Within PBEsol ΔSCF on r2SCAN+rVV10 geometries, a C atom (in a molecule with no bond to the surface; bonded to 2 H, C and Ru; one of 2 alike) of intact adsorbed (2,4-dimethylpentadienyl)(ethylcyclopentadienyl)ruthenium on a-SiO2 (4.1 OH/nm²) (adsorbate coverage of 0.69 per nm²) (remark: not checked against measurements; one small patch, and a learned potential made the glass; the surface is metastable, as it has a lower form) is found to have a core-level C 1s binding-energy shift (relative to C bonded to 2 H, C and Ru in gaseous Ru(EtCp)(dmpd)) of 0.16 eV.